Calculated properties

| Crystal | Space group | System | Method | Remark | Magnetization M [μ_B/atom] | observed |
|---|---|---|---|---|---|---|
| ordered W0.5Mo0.5Zn6 | R-3m | - | GGA-PBE | - | 0.02 | - |
| MnTiO2Br2 | Pmm2 | +2% uniaxial strain along [100] | DFT-LDA | - | 0.83 | - |
| Sr2ZrRuO6 | I4/m | -4.5% biaxial strain in the (001) plane, other dimensions held | HSE | - | 0.20 | - |
| Ag3CoO3 | P42/mnm | - | r²SCAN | - | 0.00 | - |
| Mn3Sn | P63/mmc | ferromagnetic configuration | GGA-PBEsol | - | 1.26 | - |
| TiMn2 | P63/mmc | -2.4% biaxial strain in the (0001) plane | GGA-PBEsol | - | 0.00 | - |
| Gd5Ru3Al2 | I213 | - | PBE+U | - | 3.60 | - |
| RuIrCo2 | C2/m | -0.8% uniaxial strain along [010] | GGA-PBE | doubtful | 0.61 | - |
| K2FeF5 | C2/m | - | r²SCAN | - | 0.00 | - |
| FeNiBr4 | - | sheet | GGA-PBE | - | 1.00 | - |
| antiperovskite Mn3ZnC | Pm-3m | spins alternating (111) planes | GGA-PBE | - | 0.00 | Mn3ZnC (cubic perovskite, Pm-3m): saturation moment per atom = 0.942 μB (ferromagnetic cubic phase, extrapolated from 231 K) |
| BaScNiF7 | C2/c | - | PBE+U | - | 0.20 | - |
| Mn3Si | Pm-3m | - | LAK | - | 2.73 | - |
| CrNbS4 | Cmmm | ε_[001] = +2%, uniaxial | GGA-PBE | - | 0.44 | - |
| BaMn2HfO6 | R3 | - | GGA-PBE | - | 0.20 | - |
| Mn2SbBr | R3m | - | DFT-LDA | - | 0.02 | - |
| LiNiSiO4 | Imma | - | PBE+U | - | 0.14 | - |
| RbKCrF6 | P63mc | - | PBE+U | - | 0.22 | - |
| Ba6Y2Fe4O15 | C2 | - | PBE+U | - | 0.00 | - |
| W3CrN4 | P3m1 | - | GGA-PBE | - | 0.24 | - |
| FeNbS4 | P-6m2 | ferromagnetic configuration | PBE+D3(BJ) | - | 0.25 | - |
| TiV2NbO8 | Pmmm | - | GGA-PBEsol | - | 0.23 | - |
| Fe4Ni | I4/mmm | - | r²SCAN+rVV10 | - | 2.35 | Fe0.8Ni0.2 (alloy): saturation moment per atom = 2.22 μB |
| bcc Fe | Im-3m | - | SCAN | - | 2.57 | saturation moment per atom = 2.2 μB (bcc) |
| MgMnS2 | R3m | - | GGA-PBEsol | not the ground state | 1.25 | - |
| HfVS4 | - | two-dimensional structure, -1.6% in-plane uniaxial strain perpendicular to the shortest lattice vector | DFT-LDA | - | 0.13 | - |
| MnInAl | Fmmm | (010) biaxial strain, ε = -2.4% | GGA-PBEsol | - | 0.44 | - |
| Bi2FeAlO6 | R3 | +1% uniaxial strain along [0001] | SCAN | - | 0.50 | - |
| NiAs-type CrTe | - | (0001) biaxial strain, ε = -2% | BLYP | - | 1.99 | unstrained CrTe (B8_1 (NiAs type), P63/mmc): saturation moment per atom = 1.23 μB (given as 2S) |
| Ba2FeNbO6 | P4/mmm | - | HSE | not the ground state | 0.50 | - |
| EuPbSeTe | R3m | (0001) biaxial strain, ε = +0.75% | GGA-PBEsol | - | 1.75 | - |
| TiNbO4 | P-4m2 | - | GGA-PBE | - | 0.16 | - |